Computed values

- Si0.5Ge0.5(100) surface with OH on the Si atom and H on the Ge atom of every dimer, on alternating sides of the dimer row, etch step (*Ge)(*GeH)(*Si)Si(OH) + HBr(g) → (*Ge)(*GeH)(*Si)SiBr + H2O(g) (HBr replacing OH), central Si, starting bonds to O/Si/Ge/Ge = 1.66/2.36/2.40/2.47 Å, dissociation of the 1.66 Å bond, 1.22 nm² per cell: transition-state theory on HSE06-D3(BJ)//r2SCAN+rVV10 (remark: r2SCAN+rVV10 missed its lab check on barriers; one random arrangement of the alloy) log10(r/s⁻¹) for barrier crossing per vacant site from the gas at 1 Torr and 25 °C -2.7, log10(r/s⁻¹) for barrier crossing per vacant site from the gas at 1 Torr and 250 °C -0.7, log10(r/s⁻¹) for barrier crossing per vacant site from the gas at 1 Torr and 600 °C 0.5, log10(k/s⁻¹) for barrier crossing from the adsorbed state at 25 °C -0.1, log10(k/s⁻¹) for barrier crossing from the adsorbed state at 250 °C 5.2, log10(k/s⁻¹) for barrier crossing from the adsorbed state at 600 °C 8.0
- H-passivated Si0.75Ge0.25(001)-2×1, except at the reaction site, pseudomorphic to Si with −1.0% in-plane strain, reaction SiH2Cl2(g) → SiH2Cl* + Cl* (dissociative adsorption; SiH2Cl goes to the Ge atom and Cl to the Si atom) at the two atoms of one dimer (bare Si and bare Ge), surface supercell of 2.36 nm²: transition-state theory on RPBE//r2SCAN+rVV10 (remark: r2SCAN+rVV10 missed its lab check on barriers; a barrierless path may exist; one random arrangement of the alloy) log10(rate/s⁻¹) per free site from the gas at 1 Torr, 400 °C -2.2, log10(rate/s⁻¹) per free site from the gas at 1 Torr, 600 °C -1.4, log10(rate/s⁻¹) per free site from the gas at 1 Torr, 800 °C -0.8, log10(rate/s⁻¹) per free site from the gas at 1 Torr, 1000 °C -0.4
- chlorine-terminated Si(001)-2×1 surface, reaction GeH4(g) + Cl* → H* + GeH3Cl(g) (exchange with a surface group; the two bonds swap partners) at a surface Si atom, surface supercell of 2.36 nm²: transition-state theory on ωB97M-V//r2SCAN+rVV10 with a CCSD(T) cluster correction (remark: not checked against measurements) log10(rate/s⁻¹) per free site from the gas at 1 Torr, 400 °C -9.6, log10(rate/s⁻¹) per free site from the gas at 1 Torr, 600 °C -6.7, log10(rate/s⁻¹) per free site from the gas at 1 Torr, 800 °C -4.8, log10(rate/s⁻¹) per free site from the gas at 1 Torr, 1000 °C -3.4
- β-Si3N4(0001) with 6.0 OH and 6.0 NH per nm², reaction O-H* + HfCl4 → O-HfCl3* + HCl (first ligand exchange), 1.50 nm² cell: transition-state theory on HSE06-D3(BJ)//r2SCAN+rVV10 (remark: r2SCAN+rVV10 missed its lab check on barriers; a lower path may exist; the products lie above the transition state) log10(rate/s⁻¹) per free site from the gas at 1 Torr, 200 °C -0.8, log10(rate/s⁻¹) per free site from the gas at 1 Torr, 300 °C -0.7, log10(rate/s⁻¹) per free site from the gas at 1 Torr, 400 °C -0.5, log10(k/s⁻¹) from the adsorbed state at 100 °C -3.6, log10(k/s⁻¹) from the adsorbed state at 200 °C -0.3, log10(k/s⁻¹) from the adsorbed state at 300 °C 1.9
- hydroxylated (101) surface of α-cristobalite SiO2, 4.9 OH nm⁻², all single silanols, reaction O-HfI3* + NH3 → O-HfI2(NH2)* + HI (co-reactant's ligand exchange; following O-H* + HfI4 → O-HfI3* + HI; the grafted Hf is bonded to one O and one OH of the surface), surface supercell of 1.63 nm²: transition-state theory on RPBE//r2SCAN+rVV10 (remark: r2SCAN+rVV10 missed its lab check on barriers; a lower path may exist; the products lie above the transition state) log10(rate/s⁻¹) per free site from the gas at 1 Torr, 200 °C -7.4, log10(rate/s⁻¹) per free site from the gas at 1 Torr, 300 °C -5.9, log10(rate/s⁻¹) per free site from the gas at 1 Torr, 400 °C -4.7, log10(k/s⁻¹) from the adsorbed state at 100 °C -7.2, log10(k/s⁻¹) from the adsorbed state at 200 °C -3.1, log10(k/s⁻¹) from the adsorbed state at 300 °C -0.3
- H-covered 4H-SiC(0001), reaction SiCl2(g) + H* → SiHCl2* (insertion in a surface bond) at a surface Si atom, surface supercell of 0.98 nm²: transition-state theory on ωB97M-V//r2SCAN+rVV10 with a CCSD(T) cluster correction (remark: not checked against measurements) log10(rate/s⁻¹) per free site from the gas at 1 Torr, 1100 °C -0.7, log10(rate/s⁻¹) per free site from the gas at 1 Torr, 1350 °C -0.3, log10(rate/s⁻¹) per free site from the gas at 1 Torr, 1600 °C 0.1
- fluorinated alpha-Al2O3(0001), 15.3 F/nm², ligand transfer F* + BCl3 → Cl* + BFCl2, which hands Cl to a top Al atom (originally bonded to 3 O and 3 F), cell area 1.37 nm²: transition-state theory on rev-vdW-DF2//r2SCAN+rVV10 (remark: r2SCAN+rVV10 missed its lab check on barriers; a surface atom is also pulled from its site) log10(rate/s⁻¹) per free site, from the gas at 1 Torr and 150 °C -26.9, log10(rate/s⁻¹) per free site, from the gas at 1 Torr and 250 °C -21.4, log10(rate/s⁻¹) per free site, from the gas at 1 Torr and 350 °C -17.6, log10(k/s⁻¹) from the adsorbed state at 150 °C -18.8, log10(k/s⁻¹) from the adsorbed state at 250 °C -12.9, log10(k/s⁻¹) from the adsorbed state at 350 °C -8.9
- (NH2 + H)/GaN(10-10) at a coverage of one NH2 on each surface Ga and one H on each surface N, reaction N-GaMe2* + NH2 → N-GaMe(CH2)* + NH3 (hydrogen abstraction by a radical; following N-H* + GaMe3 → N-GaMe2* + CH4; the grafted Ga is bonded to one N and one NH2 of the surface), simulation cell of area 0.99 nm²: transition-state theory on r2SCAN+rVV10 (remark: not checked against measurements) log10(r/s⁻¹) per free site from the gas at 1 Torr and 100 °C 3.7, log10(r/s⁻¹) per free site from the gas at 1 Torr and 200 °C 3.5, log10(r/s⁻¹) per free site from the gas at 1 Torr and 300 °C 3.4, log10(r/s⁻¹) per free site from the gas at 1 Torr and 400 °C 3.3, log10(k/s⁻¹) from the adsorbed state at 100 °C 9.3, log10(k/s⁻¹) from the adsorbed state at 200 °C 9.6
- hydroxylated wz-ZnO(0001) with 5.6 bridging OH per nm², reaction O-GaMe2* + H2O → O-GaMe(OH)* + CH4 (co-reactant's ligand exchange; following O-H* + GaMe3 → O-GaMe2* + CH4; the grafted Ga is bonded to one O and one OH of the surface), surface supercell of 1.08 nm²: transition-state theory on RPBE//r2SCAN+rVV10 (remark: r2SCAN+rVV10 missed its lab check on barriers; the barrier may be largely the molecule's release from another site; the polar slab has an unscreened field) log10(rate/s⁻¹) per free site from the gas at 1 Torr, 200 °C -4.3, log10(rate/s⁻¹) per free site from the gas at 1 Torr, 300 °C -3.3, log10(rate/s⁻¹) per free site from the gas at 1 Torr, 400 °C -2.6, log10(k/s⁻¹) from the adsorbed state at 100 °C -2.4, log10(k/s⁻¹) from the adsorbed state at 200 °C 0.9, log10(k/s⁻¹) from the adsorbed state at 300 °C 3.0
- bare Ir(111) surface, reaction H2O → OH* + H* (dissociative adsorption), surface supercell of 1.02 nm²: transition-state theory on RPBE//r2SCAN+rVV10 (remark: r2SCAN+rVV10 missed its lab check on barriers) log10(rate/s⁻¹) per free site from the gas at 1 Torr, 100 °C -8.1, log10(rate/s⁻¹) per free site from the gas at 1 Torr, 200 °C -5.9, log10(rate/s⁻¹) per free site from the gas at 1 Torr, 300 °C -4.5, log10(rate/s⁻¹) per free site from the gas at 1 Torr, 400 °C -3.4
- GaP(001)-2×2:H, reaction SiH4(g) + H* → SiH3* + H2(g) (exchange with a surface group; the molecule's H atom bonds to the surface group's H atom, and the rest of the molecule stays on the surface) at a surface P atom, every dimer bearing a single H, lateral cell area of 1.18 nm²: transition-state theory on RPBE//r2SCAN+rVV10 (remark: not checked against measurements) log10(rate/s⁻¹) per free site from the gas at 1 Torr, 400 °C -9.6, log10(rate/s⁻¹) per free site from the gas at 1 Torr, 550 °C -7.2, log10(rate/s⁻¹) per free site from the gas at 1 Torr, 700 °C -5.6
- bare monoclinic ZrO2(-111), etch step CH2F2(g) → CH2F (on 1 O) + F (on 1 Zr) (CH2F2 breaking its C-F bond), 1.33 nm² cell: transition-state theory on HSE06-D3(BJ)//r2SCAN+rVV10 (remark: not checked against measurements) log10(r/s⁻¹) for barrier crossing per vacant site from the gas at 1 Torr and 25 °C -13.8, log10(r/s⁻¹) for barrier crossing per vacant site from the gas at 1 Torr and 250 °C -7.3, log10(r/s⁻¹) for barrier crossing per vacant site from the gas at 1 Torr and 600 °C -3.6, log10(k/s⁻¹) for barrier crossing from the adsorbed state at 25 °C -12.9, log10(k/s⁻¹) for barrier crossing from the adsorbed state at 250 °C -1.8, log10(k/s⁻¹) for barrier crossing from the adsorbed state at 600 °C 4.1
- β-Ga2O3(010), hydroxylated, terminal OH 5.8 nm⁻², bridging OH 5.8 nm⁻², reaction O-H* + MoO2Cl2 → O-MoO2Cl* + HCl (first ligand exchange), surface supercell of 1.37 nm²: transition-state theory on ωB97M-V//r2SCAN+rVV10 (remark: r2SCAN+rVV10 missed its lab check on barriers; a higher saddle may lie on the way) log10(rate/s⁻¹) per free site from the gas at 1 Torr, 400 °C 3.9, log10(k/s⁻¹) from the adsorbed state at 100 °C -2.7, log10(k/s⁻¹) from the adsorbed state at 200 °C 0.5, log10(k/s⁻¹) from the adsorbed state at 300 °C 2.7, log10(k/s⁻¹) from the adsorbed state at 400 °C 4.1
- chlorine-passivated germanium (110) surface, reaction GeH4(g) + Cl* → H* + GeH3Cl(g) (exchange with a surface group; the two bonds swap partners) at a surface Ge atom, surface supercell of 1.36 nm²: transition-state theory on r2SCAN+rVV10 (remark: not checked against measurements; includes the strain of a crowded layer) log10(rate/s⁻¹) per free site from the gas at 1 Torr, 300 °C -12.7, log10(rate/s⁻¹) per free site from the gas at 1 Torr, 400 °C -10.4, log10(rate/s⁻¹) per free site from the gas at 1 Torr, 500 °C -8.7, log10(k/s⁻¹) from the adsorbed state at 300 °C -5.8, log10(k/s⁻¹) from the adsorbed state at 400 °C -3.4
- pristine (110) facet of InP, reaction Al(CH3)3(g) → Al(CH3)2* + CH3* (dissociative adsorption; Al(CH3)2 goes to the P atom and CH3 to the In atom) at two bonded surface atoms (bare In and bare P), simulation cell of area 1.47 nm²: transition-state theory on rev-vdW-DF2//r2SCAN+rVV10 (remark: r2SCAN+rVV10 missed its lab check on barriers) log10(r/s⁻¹) per free site from the gas at 1 Torr and 700 °C 4.2, log10(k/s⁻¹) from the adsorbed state at 400 °C 10.3, log10(k/s⁻¹) from the adsorbed state at 550 °C 10.9, log10(k/s⁻¹) from the adsorbed state at 700 °C 11.3
- clean silicon (001) 2×1 surface with one phosphorus atom just beneath the site, reaction SiH4(g) → SiH3* + H* (dissociative adsorption) at the two atoms of one dimer (bare Si and bare Si), surface supercell of 2.36 nm²: transition-state theory on rev-vdW-DF2//r2SCAN+rVV10 (remark: r2SCAN+rVV10 missed its lab check on barriers) log10(rate/s⁻¹) per free site from the gas at 1 Torr, 400 °C 2.0, log10(rate/s⁻¹) per free site from the gas at 1 Torr, 600 °C 2.2, log10(rate/s⁻¹) per free site from the gas at 1 Torr, 800 °C 2.4, log10(rate/s⁻¹) per free site from the gas at 1 Torr, 1000 °C 2.6, log10(k/s⁻¹) from the adsorbed state at 400 °C 9.7, log10(k/s⁻¹) from the adsorbed state at 600 °C 10.2